DFT results

Q: What does r²SCAN give for rhombohedral NiTe2 (nickel ditelluride) (R-3m, rhombohedral)?
A: The density of states within about 0.2 eV of the Fermi energy is 0.574 states/eV per atom and the mean magnitude of the group velocity on the Fermi surface is 4.619 10⁵ m/s.